Calculated properties

WNiP2 in P63/mmc, (10-14) surface; DFT (r2SCAN); r²SCAN adsorption energy of H -0.93 eV; r²SCAN adsorption energy of S -1.902 eV; r2SCAN-calculated ΔΔE_ads(H − S) 0.98 eV
Pr2Pt3Ga5 in Ibam; DFT (r2SCAN); r²SCAN adsorption energy of H -0.26 eV; r²SCAN adsorption energy of S -2.004 eV; r2SCAN-calculated ΔΔE_ads(H − S) 1.75 eV
NbMoN in P4/nmm, (001) slab; DFT (r2SCAN); r²SCAN adsorption energy of H -0.12 eV; r2SCAN Ead(OH) -0.842 eV; r2SCAN adsorption energy of H relative to that of OH 0.72 eV
Nb₃SnC in Cmcm, (130) slab, slab: large; DFT (r2SCAN); r²SCAN adsorption energy of H -1.092 eV
LiRuSb in P4/nmm, (001) slab; DFT (r2SCAN); r²SCAN adsorption energy of H 0.37 eV; r2SCAN Ead(CH₃) 1.16 eV; r2SCAN adsorption energy of H relative to that of CH₃ -0.79 eV
TaNi₃ in P2₁/m; DFT (r2SCAN); r²SCAN adsorption energy of H -0.78 eV; r2SCAN Ead(OH) -1.376 eV; r2SCAN adsorption energy of H relative to that of OH 0.59 eV
HoRuSi2 in P21/m; DFT (r2SCAN); r²SCAN adsorption energy of H -0.552 eV
Ba₃BiO in Pm3̄m; DFT (r2SCAN) (remark: −0.75 eV on another face); r²SCAN adsorption energy of H -1.04 eV
antiperovskite Co₃InN, (100) slab; DFT (r2SCAN); r²SCAN adsorption energy of H -0.49 eV; r²SCAN adsorption energy of S -1.526 eV; r2SCAN-calculated ΔΔE_ads(H − S) 1.04 eV
Mn₄N₃ in P4/mmm, (110) slab, slab: large; DFT (r2SCAN); r²SCAN adsorption energy of H -0.10 eV; r²SCAN adsorption energy of N -1.18 eV; r2SCAN-calculated ΔΔE_ads(H − N) 1.08 eV
FeCo3 in Fm-3m, (110) surface; DFT (r2SCAN); r²SCAN adsorption energy of H -0.54 eV; r²SCAN adsorption energy of S -2.21 eV; r2SCAN-calculated ΔΔE_ads(H − S) 1.67 eV
Dy₅Zn₃ in P4/mmm, (001) slab; DFT (r2SCAN); r²SCAN adsorption energy of H -0.78 eV
MnPd₇ in Fm3̄m, (111) slab; DFT (r2SCAN); r²SCAN adsorption energy of H -0.68 eV; r²SCAN adsorption energy of S -1.585 eV; r2SCAN-calculated ΔΔE_ads(H − S) 0.90 eV
CoNi6Cu in R-3m, (0001) surface, slab: large; DFT (r2SCAN); r²SCAN adsorption energy of H -0.509 eV; r2SCAN Ead(CO) -1.77 eV; r2SCAN adsorption energy of H relative to that of CO 1.26 eV
MnNi4Zn3 in R-3m, (01-18) surface; DFT (r2SCAN); r²SCAN adsorption energy of H -0.80 eV; r²SCAN adsorption energy of S -2.46 eV; r2SCAN-calculated ΔΔE_ads(H − S) 1.66 eV
CePt₂Au₃ in P6/mmm, (112̄0) slab, slab: large; DFT (r2SCAN); r²SCAN adsorption energy of H -0.26 eV; r2SCAN Ead(CO) -1.38 eV; r2SCAN adsorption energy of H relative to that of CO 1.12 eV
TiTaCu in P4/nmm, (001) slab; DFT (r2SCAN); r²SCAN adsorption energy of H -0.773 eV
ZnTi₃N₂ in P6₃/mmc, (101̄0) slab; DFT (r2SCAN); r²SCAN adsorption energy of H -0.936 eV
TiV₆W₅ in Immm, (001) slab; DFT (r2SCAN); r²SCAN adsorption energy of H -1.10 eV; r2SCAN Ead(OH) -2.525 eV; r2SCAN adsorption energy of H relative to that of OH 1.42 eV
Ti₄ZnGa₁₁ in P4mm; DFT (r2SCAN) (remark: −0.41 eV on another face); r²SCAN adsorption energy of H -0.09 eV
Co₂PS₃ in P2₁, (001) slab; DFT (r2SCAN); r²SCAN adsorption energy of H -0.02 eV
BaPd₂Bi in Pnma, (101) slab; DFT (r2SCAN); r²SCAN adsorption energy of H -0.76 eV; r2SCAN Ead(CO) -1.904 eV; r2SCAN adsorption energy of H relative to that of CO 1.15 eV
Ce₂Mo₂C₃ in C2/m, (311̄) slab; DFT (r2SCAN); r²SCAN adsorption energy of H -1.06 eV; r2SCAN Ead(OH) -2.232 eV; r2SCAN adsorption energy of H relative to that of OH 1.18 eV
Zr₂Ti₃Si₄ in P2₁/c, (100) slab; DFT (r2SCAN); r²SCAN adsorption energy of H -0.85 eV